Calculated properties

Q: What does r2SCAN meta-GGA give for a single oxygen vacancy flanked by 2 N that substitute for 2 O, near the interface of amorphous HfO₂ on amorphous In₂O₃ (in the amorphous In₂O₃, 1.3 Å away from interface 1) (remark: one site in one model; a metastable level in HSE06; the glass itself may hold the carrier; the same calculation in HSE06 missed its lab check)?
A: The Et − Ev (+1/0), a-In₂O₃ is 0.98 eV.

Q: What does ωB97M-V//ωB97X-D3(BJ) give for the gas-phase dissociative ionization e⁻ + SiF3(dmp) → SiF2(dmp) + F⁺ + 2 e⁻ (dmp: 3-dimethylaminopropyl) (remark: not checked against measurements)?
A: The thermodynamic energy threshold E_thr at 0 K is 24.34 eV.

Q: What does DFT-LDA give for w-AlN:(Hf,C) with Hf substituting 4.17% of cations and C substituting 4.17% of anions (stress-free, Al₄₆Hf₂C₂N₄₆ SQS supercell, one configuration, monodomain) (remark: not checked against measurements)?
A: The second-order elastic constant C11 is 381 GPa, the second-order elastic constant C12 is 150 GPa, the second-order elastic constant C13 is 115 GPa, the second-order elastic constant C33 is 340 GPa and the second-order elastic constant C44 is 116 GPa.

Q: What does HSE06 hybrid DFT give for Feᵢ in quartz (SiO₂) [P3₂21] (charge +1, spin 3/2, about C2 symmetry, nucleus: O with 2 Si at 1.64 to 1.65 Å and 1 Fe at 2.11 Å, 2.11 Å from the atom with the most spin, mean of 2 alike)?
A: The l = 1 component of the spin population in the atom's PAW sphere is 0.010 electrons.

Q: What does r2SCAN+rVV10 give for 4L-MoSe₂ in the AbA-BcB-CbC-BcB configuration (anion positions in capital letters, lowest atomic plane first) (remark: not checked against measurements)?
A: The average electrostatic potential at the atoms of layer 2 relative to those of layer 1 (layers numbered from the bottom) is -39.9 mV, the number of electrons transferred per unit area from layer 1 to layer 2 above it is 1.41 ×10¹² cm⁻², the average electrostatic potential at the atoms of layer 3 relative to those of layer 2 (layers numbered from the bottom) is -1.4 mV, the number of electrons transferred per unit area from layer 2 to layer 3 above it is -0.02 ×10¹² cm⁻², the average electrostatic potential at the atoms of layer 4 relative to those of layer 3 (layers numbered from the bottom) is -7.4 mV and the number of electrons transferred per unit area from layer 3 to layer 4 above it is 0.09 ×10¹² cm⁻².

Q: What does r2SCAN-D4/SMD//B3LYP-D4 give for the aqueous cleavage of the Si-O bond of Si(OH)3-OSn(OH)3 (a cluster model of a silicate of Sn) by OH⁻ (3 further explicit waters, etchant at 1 mol/L, associative path) (remark: this method missed its lab check; the change with temperature is unreliable; the metal has fewer neighbors than in many solids, so may react far more easily than its film; the metal may hold too few waters; forms with a further bridge, which can be much lower, were left out)?
A: The log10(k_Eyring/s⁻¹) per bond at 80 °C with 1 mol/L etchant is -0.2.

Q: What does ωB97M-V/C-PCM//B3LYP-D4 give for hydrolytic Si–Si cleavage by solvent water at a Si(OH)F-Si edge position of the H-passivated Si10 cage mimicking Si(100) (+3 explicit H2O, pure H2O, associative, not the lowest path found) (remark: this method missed its lab check)?
A: The largest free energy barrier at 25 °C measured from the reactants or any preceding minimum is 84.9 kJ/mol.

Q: What does r2SCAN meta-GGA give for Mo-doped Σ11 (113)[11̄0] symmetric tilt grain boundary in fcc Ir (one solute per 0.86 nm² of GB, occupying the most loosely packed Ir site) (remark: this method missed its lab check)?
A: The E_seg vs. substitutional solute in bulk Ir (E_seg < 0: segregation favored) is 0.06 eV.

Q: What does ωB97X-D3(BJ) give for the reactant-complex minimum on the gas-phase potential energy surface for the addition MoOF₄ + NH₃ → Mo(NH₂)(OH)F₄ (singlet spin state)?
A: The H-N bond length (bond that breaks during the reaction) is 1.02 Å, the Mayer bond order of the H–N bond broken in the reaction is 0.96, the Mo–N distance (bond formed in the reaction) is 2.26 Å, the Mayer bond order for the molybdenum–nitrogen bond established in the course of the reaction is 0.55, the H–O distance (bond formed in the reaction) is 2.85 Å and the Mayer bond order for the hydrogen–oxygen bond established in the course of the reaction is 0.00.

Task: estimate the r2SCAN ΔSCF on r2SCAN+rVV10 geometries result for a surface Mo atom (bonded to O and 10 Mo, and to N of the adsorbate; 1.0 Å below the adsorbate-free surface's top heavy atom) beside intact adsorbed Sn(NMe2)4 on Mo(110), with half a layer of O in threefold hollows (2×1) (coverage 0.89 per nm²) (remark: its lab check passed, but had no case like this).
Answer: BE(Mo 3d5/2) relative to the Fermi edge with single-line experimental calibration 228.12 eV, Mo 3d5/2 CLS relative to the substrate component 0.22 eV, initial-state term of ΔEB(Mo 3d5/2) relative to the substrate line 0.40 eV and final-state (screening) contribution to the Mo 3d5/2 binding energy shift from the substrate line -0.18 eV

Task: estimate the HSE06 hybrid DFT result for H interstitial in amorphous InGaZnO₄ (10-site average, 2 Zn around the site) (remark: a learned potential made the glass; probably too shallow; leaves out levels buried in the valence band).
Answer: EKS(H, occupied) − EC at charge state -1 -1.93 eV

Task: estimate the r2SCAN ΔSCF on r2SCAN+rVV10 geometries result for an N atom (bonded to 2 C and Mo; 1.8 Å above the adsorbate-free surface's top heavy atom) of intact adsorbed Mo(NMe2)4 on amorphous Si3N4 with 4.3 NH2 and 4.3 NH per nm² (coverage 0.86 per nm²) (remark: not checked against measurements; one small patch, and a learned potential made the glass; the surface is metastable, as it has a lower form; partly dissociated, with a bond stretched by over 18%; a bond of the surface opens).
Answer: core-level N 1s binding-energy shift (relative to N bonded to 2 C and Mo in gaseous Mo(NMe2)4) -0.47 eV, initial-state part of the N 1s shift (relative to N bonded to 2 C and Mo in gaseous Mo(NMe2)4) 0.45 eV and final-state (screening) part of the N 1s shift (relative to N bonded to 2 C and Mo in gaseous Mo(NMe2)4) -0.92 eV

Q: What does HISS give for self-trapped holes (a peroxide at charge +2) in amorphous In-Ga oxide (In:Ga = 2:1) (on atoms within a few Å of an O site at the top of the valence band, originally bonded to In at 2.02 Å, In at 2.07 Å, In at 2.14 Å) (remark: a learned potential made the glass; not checked against measurements, and a related check on crystals missed; a single hole may be bound too weakly; one site in one model)?
A: The (2+/+) double donor level below the conduction band is 1.19 eV, the (+/0) donor level below the conduction band is 2.52 eV, the (2+/+) double donor level above the valence band is 2.30 eV and the (+/0) donor level above the valence band is 0.97 eV.

Task: estimate the harmonic transition-state theory on r2SCAN+rVV10//rev-vdW-DF2 result for the reaction Ta((CH3)3CNH)N* → TaN* + (CH3)3CNH* on N-terminated ε-TaN(10-11) (remark: the same calculation in rev-vdW-DF2 missed its lab check on barriers; an earlier saddle may be higher).
Answer: log10 k_fwd (s⁻¹) at 200 °C 5.0, log10 k_fwd (s⁻¹) at 300 °C 6.5, log10 k_fwd (s⁻¹) at 400 °C 7.5 and 300 °C reverse rate constant per site at unit coverages, log10(k/s⁻¹) 6.4

Q: What does LAK on r2SCAN geometries give for a Zn atom (neighbours O at 1.90, 1.95 and 1.99 Å; nearest metal Zn at 2.67 Å; 1.75 Å from the defect) with the most spin in its sphere at an O vacancy (charge +1; the missing O was bonded to 4 Zn; nearest metals Zn at 1.7 Å, Zn at 1.7 Å, Zn at 2.2 Å, Zn at 3.2 Å and Zn at 3.3 Å) in a-Ga-Zn-O (cation ratio Ga:Zn = 1:2) (remark: a learned potential made the glass; the structure isn't a minimum in HSE06; this form is never the stable one in HSE06)?
A: The integrated s spin density within the atom's PAW sphere is 0.067 electrons, the p contribution to the atom's net spin in its projector augmented-wave (PAW) sphere is 0.073 electrons and the d-projected spin population within the atomic PAW sphere is 0.003 electrons.

Q: What does transition-state theory on r2SCAN+rVV10 (no better than guessing on published processes) give for the initial uptake of methoxo(methyl)bis(methylcyclopentadienyl)hafnium after the inhibitor bis(dimethylamino)dimethylsilane (100 Pa; a layer with a one-molecule gap in each cell wherever it stays) on bare W(110) versus amorphous Si₃N₄ with 4.3 NH₂ and 4.3 NH per nm² (precursor pressure at the surface 10 Pa) (remark: this method missed its lab check on sticking probabilities; first steps on ideal surfaces, not a film's selectivity; one patch of a glass that a learned potential made; the slab has a lower form; this approach missed its lab check on selectivity; uptake on W(110) may be too low)?
A: The log10 of the uptake rate ratio of W(110) to Si₃N₄ at 150 °C is 8.5.

Task: estimate the r2SCAN+rVV10 result for one Mn atom on free-standing monolayer 1T-ZrS2 with one S vacancy in the upper face (where it lands from below) (remark: this method missed its lab check).
Answer: atom height above the monolayer mid-plane -1.81 Å

Task: estimate the DD-RSH-CAM result for C_{As} in As₂Se₃ [C2/m] (4i site, CN = 3 (Se), mean d = 2.47 Å).
Answer: shortest C–Se separation, defect charge +1 1.85 Å, Δr(C) from the lattice site, q = +1 0.89 Å, shortest C–Se separation, defect charge -1 1.83 Å and Δr(C) from the lattice site, q = -1 1.28 Å

Task: estimate the PBE0-D3(BJ) result for the gas-phase reaction ZnCl(NHiPr) → ZnHCl + HN=CMe2.
Answer: transition-state imaginary wavenumber (magnitude) 738 cm-1, transition-state C-H bond length (bond being broken) 1.649 Å, transition-state Zn-N bond length (bond being broken) 1.984 Å and r‡(Zn···H), forming 1.682 Å

Q: What does transition-state theory on r2SCAN+rVV10 (no better than guessing on published processes) give for the initial uptake of (ethylcyclopentadienyl)(pyrrolyl)ruthenium with no inhibitor on TiN(111) with a full O layer on the sites of the next N layer and one third of the O terminated by H, versus amorphous SiO₂ (4.1 OH/nm²) (precursor pressure at the surface 10 Pa) (remark: this method missed its lab check on sticking probabilities; first steps on ideal surfaces, not a film's selectivity; one patch of a glass that a learned potential made; the slab has a lower form; this approach missed its lab check on selectivity; uptake on SiO2 is rough; uptake on oxidised TiN may be too high)?
A: The orders of magnitude in uptake-rate ratio, oxidized TiN over SiO₂, at 250 °C is -2.5 and the orders of magnitude in uptake-rate ratio, oxidized TiN over SiO₂, at 350 °C is -2.9.

Task: estimate the RPBE at r2SCAN's lattice result for the (Nb_{Hf}–C_{O}) defect complex in m-HfO₂ (charge +3, at a 3-fold site of O, C1 symmetry, local vibrational mode: the only one) (remark: its lab check passed, but had no case like this; the structure may be metastable in r2SCAN).
Answer: ω_harm 911 cm-1

Q: What does a collision-limit estimate on PBE0-D3(BJ) give for the gas-phase reaction Si2Cl6 → Si(SiCl3)Cl2 + Cl (remark: not checked against measurements)?
A: The upper-bound log10 k(p→∞) at 200 °C, with k in s⁻¹ is -30.1, the upper-bound log10 k(p→∞) at 300 °C, with k in s⁻¹ is -21.7 and the upper-bound log10 k(p→∞) at 400 °C, with k in s⁻¹ is -15.8.

Q: What does r2SCAN+rVV10 give for Mg and W co-doped wurtzite GaN (25% and 8.33% of cation sites, respectively) (relaxed lattice parameters and positions (zero stress), one Ga₃₂Mg₁₂W₄N₄₈ SQS, no configurational averaging)?
A: The volume/cation is 23.86 Å³, the ratio of lattice constants c/a is 1.604 and the mean u parameter is 0.3793.

Task: estimate the PBEsol on r2SCAN geometries result for an added Rh atom in a-Si₃N₄ (total charge +3, EF halfway between the band edges, sample mean over cells with the metal at each cell's lowest-energy site) (remark: not checked against measurements; a learned potential made the glass; charge or spin leaves the guest in some cells; the guest binds to a flaw of the glass in some cells).
Answer: solution energy relative to bulk Rh 5.00 eV and solution energy relative to a free rhodium atom -1.67 eV